First-principles data

With RPBE//r2SCAN+rVV10, we obtain for the reaction ZnEt* → Zn* + Et* (further dissociation; following ZnEt2 → ZnEt* + Et*; the grafted Zn is bonded to one N of the surface) on bare TiN(100) facet (1.16 nm² simulation cell) (remark: not checked against measurements) an activation barrier (largest rise from a minimum to a saddle) of 0.25 eV and a reverse barrier of 0.26 eV. Calculations on Li at the Ga position paired with Mg at the Ga position (Li_Ga–Mg_Ga) in gallium nitride (total spin moment of 1 μB in the -2 charge state and 0 μB in the -3 charge state) with HSE06 (remark: the pair isn't bound at some charges; such energies were too low in their lab check) yield a vertical emission energy if radiative (electron capture at charge -2) of 0.46 eV, a vertical photoionization energy (electron release from charge -3) of 1.92 eV, a vertical emission energy if radiative (hole capture at charge -3) of 1.30 eV and a vertical photoionization energy (hole release from charge -2) of 2.75 eV. Calculations on the reaction of H3PO4 with the SiF2O(SiH2O) ring (a cluster representing strained SiO2) in water that breaks the Si–O bond of SiF2-O (plus 3 explicit H2O, etchant conc. 1 M, proceeding associatively) with r2SCAN-D4/SMD//B3LYP-D4 (remark: this method missed its lab check) yield a Gibbs energy of the fourth intermediate relative to the separated reactants (adduct, 25 °C) of -25.7 kJ/mol, a Gibbs energy of the fifth transition state relative to the separated reactants (Si-O breaks, 25 °C) of -20.4 kJ/mol and a Gibbs energy of the product complex relative to the separated reactants (25 °C) of -105.5 kJ/mol. Calculations on oxygen atom transfer between MoBr4 and N2O to give MoOBr4 and N2 in the gas phase with PBE0-D3(BJ)//ωB97X-D3(BJ) (remark: the same calculation in ωB97M-V missed its lab check on activation energies; spin-contaminated; a far lower saddle may exist) yield an activation enthalpy at 298 K (from separated reactants, singlet path) of 140.6 kJ/mol. Calculations on Ta migration by the vacancy mechanism in MoN in Pnma (on Mo's site, paired with a vacancy of Mo, axes b < c < a) with RPBE on r2SCAN geometries (remark: not checked against measurements; the perfect host can distort, which makes this less sure; a lower path may be missing; activation energies built on it missed their lab check) yield a migration barrier (along [100]) of 2.90 eV, a upper bound on the migration barrier (in all three dimensions) of 2.98 eV and a top of the highest hop in which the guest moves (above the lowest guest-vacancy pair) of 2.49 eV. With transition-state theory on r2SCAN+rVV10, we obtain for a Ga adatom on Ag(111) (remark: this method missed its lab check on barriers; only a scale, as the barrier is under 3 kT) a rate per path of hopping in the easiest direction (25 °C) of 1.7e+11 s⁻¹, a rate per path of hopping in the easiest direction (100 °C) of 2.6e+11 s⁻¹, a rate per path of hopping in the easiest direction (250 °C) of 4.1e+11 s⁻¹ and a rate per path of hopping in the easiest direction (400 °C) of 5.3e+11 s⁻¹. With PBEsol, we obtain for the band of the bend of OH bonded to two Hf (mixed with the Hf-O stretch of OH bonded to two Hf; the 5th highest in wavenumber of 5 such; 5 modes per cell) at the reacting site after the step O-H* + O-HfCl3* → (O)2HfCl2* + HCl (earlier: HfCl4 binds at O-H and loses Cl as HCl) on amorphous HfO2 surface model (OH coverage = 6.7 nm⁻²) (slab model with a cell area of 1.2 nm²) (remark: such values missed their lab check in r2SCAN+rVV10; one small patch, and a learned potential made the glass; the product may have lower forms) a harmonic wavenumber (intensity-weighted mean) of 592 cm-1. With B3LYP-D4/C-PCM, we obtain for the second transition state in the aqueous oxidation of the Ga-As bond of Ga(OH)2(H2O)-AsH2 (a cluster model of GaAs) by H2O2 with H3O⁺ (3 further explicit waters, etchant at 1 mol/L, its parts already together, multistep oxidation; at this point: Ga-O forms, As-O forms, Ga-As breaks, O-O breaks and 2 H transfers) a Ga-As distance (bond to the leaving group) of 2.501 Å, a magnitude of the imaginary frequency of 492 cm-1, a Ga-O distance (forming bond) of 2.164 Å and an angle between the forming bond and the bond to the leaving group of 89 degrees. With rev-vdW-DF2, we obtain for the band of the skeletal bend at SiH bonded to two N and O (mixed with the skeletal bend at N bonded to two C, Hf and Si; one mode per cell) at the reacting site after the step Hf-O-H* + SiH(NMe2)3 → Hf-O-SiH(NMe2)2* + HNMe2 (earlier: HfCl4 binds at O-H and loses Cl as HCl, then H2O replaces the grafted group's Cl with OH, releasing HCl (three times)) on α-cristobalite SiO2(101) surface with 4.9 single silanol groups per nm² (slab model with a cell area of 1.6 nm²) (remark: such values missed their lab check in r2SCAN+rVV10; the product may have lower forms) a harmonic wavenumber of 459 cm-1. Calculations on a V_O–N pair near the Al2O3/In0.5Ga0.5As(001) heterointerface, cation-terminated substrate (0.1 Å into In0.5Ga0.5As from interface 1 (cation-terminated top (001) face of In0.5Ga0.5As, in contact with Al2O3)) with HSE06 (remark: one site in one model; one charge is only metastable; includes a wider rearrangement of the stack; this method missed its lab check) yield a transition level above valence band of In0.5Ga0.5As (+1/0) of 0.59 eV. Calculations on a Zn atom (bonded to 4 O; to 5 O without the defect; 2.41 Å from the defect) at an O vacancy with one H 2.1 Å away (charge -1; as H on metal; the missing O was bonded to 3 In and 1 Zn; the metals nearest to the vacant site are In at 1.6 Å, In at 1.8 Å, Zn at 2.4 Å, In at 2.8 Å and In at 3.5 Å) in amorphous phase of In-Ga-Zn-O with 10:1:1 cation stoichiometry with r2SCAN (remark: not checked against measurements; a learned potential made the glass; it may ionize in a larger cell; metals trap two of the electrons, and in HSE06 such forms are almost never as stable as charge +1; without the cell's charged background, about 0.2 eV higher per unit of positive charge; with the core hole its sign may differ) yield an initial-state Zn 1s binding-energy shift (relative to its element's mean in the defect-free film) of 0.54 eV and an initial-state Zn 1s binding-energy shift (relative to the same atom without the defect) of 0.58 eV. Calculations on an I atom (in I2Si; bonded to Si, and to Co of the surface) of reacted SiI4 (split into I2Si (on Co and Si) and 2 × I (on Co and Si)) on clean CoSi2(111) surface with Si–Co–Si trilayer termination (surface coverage 0.91 nm⁻²) with r2SCAN on r2SCAN+rVV10 geometries (remark: other products may be lower) yield a Bader charge of I (ground state) of -0.24 e, a Bader charge of I (with the core hole, counting its charge) of 0.04 e and an adsorbate's gain of Bader electrons with the core hole (which overstates the charge transfer) of 0.83. Calculations on the ligand redistribution PtF6(g) + SiCl4(g) → PtClF5(g) + SiCl3F(g) with PBE0-D3(BJ)//ωB97X-D3(BJ) (remark: not checked against measurements; strong spin-orbit coupling is left out) yield a reaction enthalpy at 298 K of -126.7 kJ/mol. With CCSD(T)//ωB97X-D3(BJ), we obtain for the gas-phase dissociation Nb(O)HEt2 → Nb(O)HEt + C2H5 (remark: not checked against measurements; some of this molecule's thresholds have a large triples correction) a bond dissociation energy at 0 K of 2.90 eV. Calculations on the O-transfer step from adsorbed CHCHO to the Ir(100) surface, CHCHO* → C2H2* + O* with harmonic transition-state theory on r2SCAN+rVV10//rev-vdW-DF2 (remark: the same calculation in rev-vdW-DF2 missed its lab check on barriers) yield a log10 of the forward rate constant in s⁻¹ (200 °C) of 3.0, a log10 of the forward rate constant in s⁻¹ (300 °C) of 4.8, a log10 of the forward rate constant in s⁻¹ (400 °C) of 6.0 and a log10 of the backward rate constant in s⁻¹ (300 °C, per site at unit coverages) of 0.8. With transition-state theory with Eckart tunneling on PBE0-D3(BJ)//ωB97X-D3(BJ), we obtain for the gas-phase ligand exchange WH2Cp2 + Al(C2H5)3 → WH(C2H5)Cp2 + AlH(C2H5)2 (remark: not checked against measurements) a log10 of the rate constant in cm³ molecule⁻¹ s⁻¹ (100 °C, high-pressure limit) of -37.0, a log10 of the rate constant in cm³ molecule⁻¹ s⁻¹ (200 °C, high-pressure limit) of -32.6, a log10 of the rate constant in cm³ molecule⁻¹ s⁻¹ (300 °C, high-pressure limit) of -29.7 and a log10 of the rate constant in cm³ molecule⁻¹ s⁻¹ (400 °C, high-pressure limit) of -27.6. With transition-state theory with Eckart tunneling on ωB97M-V//ωB97X-D3(BJ), we obtain for the gas-phase ligand exchange ScBr3 + SiH2I2 → ScBr2I + SiH2BrI (remark: not checked against measurements) a log10 of the reaction probability per collision (100 °C, high-pressure limit) of -8.2, a log10 of the reaction probability per collision (200 °C, high-pressure limit) of -7.7, a log10 of the reaction probability per collision (300 °C, high-pressure limit) of -7.4 and a log10 of the reaction probability per collision (400 °C, high-pressure limit) of -7.1. With LAK on r2SCAN geometries, we obtain for an O atom (bonded to 1 In and 3 Zn; 3.74 Å from the defect) at an O vacancy (charge +2; the missing O was bonded to 4 In; nearest metals In at 2.2 Å, In at 2.3 Å, In at 2.4 Å, In at 2.8 Å and Zn at 3.2 Å) in amorphous In-Zn mixed oxide with a molar In-to-Zn ratio of 1:1 (remark: such values missed their lab check; a learned potential made the glass; the sign means little, as η is near 1) a quadrupole coupling C_Q of ¹⁷O of -2.96 MHz. With rev-vdW-DF2//r2SCAN+rVV10, we obtain for the reaction 1/2 Br2(g) → Br(surface) on Si(111) slab with Br surface coverage of 5.2 atoms per square nanometre, built from the bare (2×2) surface with adatoms and rest atoms (in-plane supercell area: 1.53 nm2) (remark: r2SCAN+rVV10 missed its lab check on metals; a rebuilt layer, which a real surface needn't reach) a mean reaction energy (from zero up to this coverage) of -2.19 eV and a mean reaction energy (from 3.9 per nm² up to this coverage) of -2.13 eV. Calculations on Zr on Sb's site in BiSbTe3 in P2/m (an ordered alloy) with r2SCAN+rVV10 yield a distance from the Zr atom to its nearest neighbour, Te (charge +1) of 2.94 Å and a displacement of the Zr atom from the lattice site (charge +1) of 0.14 Å. Calculations on hydrogen interstitial (H_i) in a-In-Ga-Zn-O with In:Ga:Zn = 5:1:6 (162-atom supercell, sample 3, EF at the CBM, referenced to ½H2) with HISS (remark: a learned potential made the glass; not checked against measurements) yield a formation energy at the most stable site (charge -1, counting only the hydride at -1) of 0.44 eV. With r2SCAN-D4//ωB97X-D3(BJ), we obtain for gaseous Co(vtms)(CO)(NO) (name: carbonyl(nitrosyl)(vinyltrimethylsilane)cobalt) (remark: not checked against measurements) a vertical ionization energy of 7.42 eV, an adiabatic ionization energy (the cation is rearranged) of 7.24 eV and an anion vertical detachment energy of 1.96 eV. Calculations on outward diffusion of N at the Pt(111) surface (the most weakly bound atom of an adsorbed layer of 10.6 N atoms/nm² (5 per cell), with the others left on the surface, from its most stable site 2.15 to 4.3 Å deep to that up to 2.15 Å deep) with r2SCAN+rVV10 on rescaled rev-vdW-DF2 geometries (remark: not checked against measurements) yield an overall barrier (without zero-point energy) of 1.94 eV. With HSE06, we obtain for Fe on Al's site in rhombohedral LaAlO3 in R-3c (net spin 3 μB at charge +2 and 2 μB at charge +1) (remark: the spin is unsure; such energies were too low in their lab check) a vertical emission energy if radiative (electron capture at charge +2) of 3.84 eV, a vertical photoionization energy (electron release from charge +1) of 5.31 eV, a vertical emission energy if radiative (hole capture at charge +1) of 0.16 eV and a vertical photoionization energy (hole release from charge +2) of 1.63 eV. With HSE06, we obtain for the Si-for-C substitution in the near-interface region of the SiO2/4H-SiC(1-100) stack (interface 2, 5.6 Å deep in SiC (4H polytype), site with Si coordination number 4) (remark: one site in one model; this method missed its lab check) a vertical level above valence band of 4H-SiC (charge +1 to 0) of 0.71 eV, a relaxation energy after the vertical transition (charge +1 to 0) of 0.37 eV, a vertical level above valence band of 4H-SiC (charge 0 to +1) of 0.05 eV, a relaxation energy after the vertical transition (charge 0 to +1) of 0.29 eV and a mass-weighted displacement ΔQ between the charge states (+1/0) of 1.0 amu^½ Å. With r2SCAN+rVV10, we obtain for a C atom (bonded to 3 H and C) of intact adsorbed BuPO3H2 on pristine Cu(111) (surface coverage 0.67 nm⁻²) a shortest bond length C-H of 1.09 Å, a longest bond length C-H of 1.10 Å, a bond length C-C of 1.52 Å and a height above the adsorbate-free surface's top heavy atom of 3.6 Å. With PBEsol ΔSCF on HSE06 geometries, we obtain for a Ga atom (bonded to 4 N at 1.94 to 1.96 Å; 3.4 Å from the defect's centre; 1.6 Å into the GaN from the interface at the N face (000-1) of GaN) at interstitial H (charge +1; 2.8 Å into the GaN from the interface at the N face (000-1) of GaN) in a stack of fully strained Al0.25Ga0.75N epilayer on GaN(0001) (remark: atoms' shifts narrowly missed their lab check; one small model of the interface; the alloy is an ordered stand-in) a core-level Ga 2p binding-energy shift (relative to the same atom without the defect) of 0.33 eV, an initial-state part of the Ga 2p shift (relative to the same atom without the defect) of 0.32 eV and a final-state (screening) part of the Ga 2p shift (relative to the same atom without the defect) of 0.01 eV. With r2SCAN, we obtain for an O atom (bonded to 2 Ga and 1 Zn; 2.85 Å from the defect) at an O vacancy holding one H (charge +1; as H on metal; the missing O was bonded to 1 Ga and 3 Zn; nearest metals Ga at 1.9 Å, Zn at 2.1 Å, Zn at 2.7 Å, Ga at 2.8 Å and Zn at 3.1 Å) in amorphous Ga-Zn oxide (Ga:Zn = 1:1) (remark: not checked against measurements; a learned potential made the glass; without the cell's charged background, about 0.2 eV higher per unit of positive charge; with the core hole its sign may differ) an initial-state O 1s binding-energy shift (relative to its element's mean in the defect-free film) of 0.16 eV and an initial-state O 1s binding-energy shift (relative to the same atom without the defect) of 0.17 eV. Calculations on Ge-H bond breaking of GeH2(GeH3)-H, modeling germanium, by water with the help of NH3 in aqueous medium (direct mechanism with no adduct intermediate, 3 additional explicit waters, etchant concentration 1 mol/L) with r2SCAN-D4/SMD//B3LYP-D4 (remark: this method missed its lab check; the change with temperature is unreliable; ωB97M-V's barriers for Ge and SiGe are far above those from measured etch rates) yield a log10 of the Eyring rate per bond in s⁻¹ (80 °C, 1 mol/L of etchant) of -7.9. Calculations on the gas-phase SiH2F2···AlH3 adduct formed prior to ligand exchange to SiH3F and AlH2F (singlet spin state) with PBE0-D3(BJ)//ωB97X-D3(BJ) (remark: not checked against measurements) yield an enthalpy at 298 K relative to the separated reactants of -39.6 kJ/mol. With r2SCAN+rVV10, we obtain for a neutral P atom on N's site in 2×2-reconstructed GaN(0001) surface with N adatoms and H coverage (1.05 nm² simulation cell) a Bader charge of the P atom (in an adatom's place) of -0.18 e, a Bader charge of the P atom (in the second atomic layer) of -0.96 e, a Bader charge of the P atom (in the fourth atomic layer) of -1.10 e and a Bader charge of the P atom (in the sixth atomic layer) of -1.11 e. Calculations on an interstitial Pt atom (Pt_i) in Ti2CN in No. 141 (alloy with ordered site occupancies) with r2SCAN (remark: not checked against measurements; it pushes an atom of N off its site) yield a solution energy (against bulk Pt) of 9.20 eV.